r²SCAN predicts that Ni_i in Ta (tantalum) (Im-3m) (remark: not checked against measurements) has a heat of solution of Ni from bulk nickel of 2.40 eV.

optB86b-vdW on r²SCAN geometries gives Cu_O in IrO2 (iridium oxide) (P42/mnm) (remark: not checked against measurements; a structure wasn't relaxed in its final electronic state) a Cu impurity formation energy, referenced to bulk Cu and O2 of 4.91 eV.

r²SCAN+rVV10 on r²SCAN geometries gives an interstitial Ni impurity in hydrogenated silicon carbonitride dielectric (amorphous SiCN:H, [H] = 39 at.%) (charge 0, mean over cells' lowest sites) (remark: not checked against measurements; the glass is a bond-switching model) a formation energy with μ_Ni = E(bulk Ni) of 1.46 eV and a formation energy with μ_Ni set to the energy of an isolated Ni atom of -3.38 eV.

DD-PBE0 on r²SCAN geometries predicts that an extra Co atom in porous organosilicate glass (SiCOH) with two methyl groups to three Si (charge 0, mean over cells' lowest sites) (remark: not checked against measurements; the glass is a bond-switching model; this method may prefer other sites) has a formation energy with μ_Co set to the energy of an isolated Co atom of -0.05 eV.

r²SCAN+rVV10 on r²SCAN geometries gives Be_i in amorphous Al2O3 (charge +2, Fermi level at mid-gap, mean over cells' lowest sites) (remark: not checked against measurements; a learned potential made the glass; the glass settled further in some cells) a formation energy with μ_Be = E(bulk Be) of -2.05 eV and a formation energy with μ_Be set to the energy of an isolated Be atom of -5.94 eV.

PBEsol on r²SCAN geometries gives Ta_i in amorphous WSi2 (relaxed from the largest voids, mean over sites) (remark: not checked against measurements; a learned potential made the glass) a formation energy with μ_Ta = E(bulk Ta) of -0.55 eV.

r²SCAN+rVV10 predicts that one CO molecule in amorphous SiBCN (hydrogen content 8 at.%, cell composition Si28B24N54C8H10) (at one cell's lowest site, centred 2.75 Å from the nearest atom of the undisturbed glass, closest contact C to Si 2.05 Å) (remark: not checked against measurements; the glass is a bond-switching model; bonds of the glass change; for the intact gas, which may also react with the glass; counted from a lower form of the glass) has a solution energy (relative to the free gas, negative if bound) of -0.68 eV and a solution-energy zero-point correction ΔE_ZPE of 0.07 eV.

RPBE on r²SCAN geometries predicts that Mn_Ti in Ti (titanium) (P63/mmc) (remark: not checked against measurements) has a heat of solution of Mn from bulk manganese of 0.24 eV.

r²SCAN predicts that B_i in TiAl3 (titanium trialuminide) (I4/mmm) (most stable site, B next to 5 Al and 1 Ti, B taken from B2H6 with release of H2) (remark: not checked against measurements) has a solution energy without ZPE correction of 1.06 eV and a ZPE-corrected solution energy of 0.71 eV.

DD-PBE0 on r²SCAN geometries gives an extra Ru atom in porous organosilicate glass (SiCOH) with two methyl groups to three Si (charge +1, Fermi level at mid-gap, mean over cells' lowest sites) (remark: not checked against measurements; the glass is a bond-switching model) a formation energy with μ_Ru set to the energy of an isolated Ru atom of -1.82 eV.

rev-vdW-DF2 on r²SCAN+rVV10 geometries predicts that one HF molecule in non-crystalline SiO2 (at one cell's lowest site, centred 2.49 Å from the nearest atom of the undisturbed glass, closest contact H to O 1.60 Å) (remark: not checked against measurements; a learned potential made the glass) has a solution energy (relative to the free gas, negative if bound) of -0.36 eV.

RPBE on rescaled r²SCAN geometries gives F_i in RuSi (ruthenium monosilicide) (Pm-3m) (most stable site, F next to 1 Si, host Si displaced off the lattice sites, F taken from F2 gas) (remark: not checked against measurements) a solution energy without ZPE correction of 2.66 eV and an energy of solution corrected for zero-point vibrations using r2SCAN frequencies of 2.71 eV.